* the reaction MoCp(CO)2(NO)(g) + 2 HCHO(g) → Mo(s) + CO2(g) + 2 C2H2(g) + HCN(g) + 3 CO(g) + 2 H2(g): rev-vdW-DF2 (remark: this method missed its lab check, putting depositions too far uphill) ΔEel for the reaction 6.01 eV, free energy change of the reaction at 200 °C, 1 bar of each gas 1.25 eV, free energy change of the reaction at 300 °C, 1 bar of each gas 0.39 eV, free energy change of the reaction at 400 °C, 1 bar of each gas -0.47 eV